Simulation summary

Within r2SCAN meta-GGA, neutral antisite Fe on the Mo sublattice in Fe4Mo (I4/m) (25-atom host supercell) (remark: doubtful) is found to have an electronic density of states near the Fermi level (within about 0.4 eV) of 0.583 states/eV per atom, a spin polarization around the Fermi energy of -6.69 %, a total spin moment per cell of 47.01 μB and a maximum site-projected spin moment of 2.559 μB.

Within MS-B86bl, Hf incorporated on the Ti sublattice (3-fold site) in Ti8SiC3 (R-3m) (substituted fraction x = 1/16) is found to have an electronic density of states near the Fermi level (within about 0.4 eV) of 0.660 states/eV per atom.